{"formula": "aqueous cleavage of the Si-Ge bond of SiH-Ge at a corner of a ten-atom cage cut from silicon and capped with H, as on a (111) face, with Si elsewhere (a cluster model of SiGe) by F⁻", "case": "associative attack at 1 molar etchant, with 3 more water molecules included explicitly", "xc": "ωB97M-V/SMD//B3LYP-D4", "remark": "this method missed its lab check", "electronic complexation energy (reactant complex minus separated reactants) [kJ mol⁻¹]": -27.1, "electronic energy ΔE of the first TS (formation of the silicon-fluorine bond) with the isolated reactants as zero [kJ mol⁻¹]": -15.2, "first-intermediate (adduct) electronic energy relative to the free reactants [kJ mol⁻¹]": -26.1, "electronic energy of the second intermediate (bond cleaved, new group on the central atom) relative to the separated reactants [kJ mol⁻¹]": 3.6, "electronic energy of the third intermediate, bond-cleaved species carrying a new group on the central atom, measured from the separated reactants [kJ mol⁻¹]": 6.6, "ΔE_elec(separated reactants → TS4, H transfer) [kJ mol⁻¹]": 39.1}
{"formula": "2H-AlN", "case": "Mo_Al center, q = +1, S = 1, approx. C3v", "xc": "hybrid DFT (HSE06)", "total net spin on aluminum atoms [electrons]": 0.12, "total net spin on molybdenum atoms [electrons]": 1.56, "total net spin on nitrogen atoms [electrons]": 0.32}
{"formula": "dissociation of adsorbed SiH₃CH₃ into adsorbed SiH₂CH₃ and H on Br-covered, Si-terminated tetragonal WSi₂(112) (6.4 Br nm⁻²)", "case": "1.24 nm² of surface per periodic cell", "xc": "rev-vdW-DF2", "remark": "this method missed its lab check on clean surfaces' barriers; the surface itself rearranges; the layer has a lower arrangement that the search missed", "forward barrier E_a,fwd, referenced to the adsorbed reactant [eV]": 0.81}
{"formula": "aqueous-phase silicon–nitrogen bond scission by two HF in silicon nitride modeled as the Si(NH₂)F₂-N(SiH₃)₂ cluster", "case": "3 extra explicit H2O, [preassociated etchant] = 1 M, associative mechanism", "xc": "ωB97M-V/C-PCM//B3LYP-D4", "remark": "this method missed its lab check; no saddle was found, so a constrained structure stands in for it", "free energy of the Si–F bond-forming transition state TS1 relative to the isolated reactants at 25 °C [kJ mol⁻¹]": 42.7}